MgSiO3 in Pbca, neutral Si vacancy, site 8c at 0.2 0.03 0.84, Si-rich
functional: r2SCAN
defect formation energy: 12.7 eV

Ag2MgSiTe4 in I-42m, neutral Mg vacancy, Mg-rich
functional: r2SCAN+rVV10
remark: ends as Ag on Mg's site, 4.4 Å from a vacancy of Ag
defect formation energy: 2.4 eV

chalcopyrite CuAlSe2 in I-42d, neutral Al vacancy, Al-rich
functional: r2SCAN
remark: ends as Cu on Al's site beside a vacancy of Cu
defect formation energy: 2.7 eV

Ba3Ca2Si2N6 in C2/c, neutral Si vacancy, Si-rich
functional: r2SCAN
defect formation energy: 7.3 eV

orthorhombic TaFeGe in No. 62, neutral missing Ge atom (v_Ge), under germanium-rich conditions
functional: r2SCAN
remark: ends as Fe on Ge's site, 4.3 Å from a vacancy of Fe
defect formation energy: 2.3 eV

hexagonal Hf3Cu4Ge2 in No. 189, neutral missing Ge atom (v_Ge), under germanium-rich conditions
functional: r2SCAN
remark: ends as Cu on Ge's site, 4.2 Å from a vacancy of Cu
defect formation energy: 2.5 eV

6H-carborundum, neutral missing Si atom (v_Si), under Si-rich growth conditions, 2a site at x = 0, y = 0, z = 0
functional: r2SCAN
defect formation energy: 7.5 eV

rhombohedral Ti2AlC in No. 166, neutral missing Ti atom (v_Ti), under titanium-rich conditions
functional: r2SCAN
remark: ends as Al on Ti's site beside a vacancy of Al
defect formation energy: 3.8 eV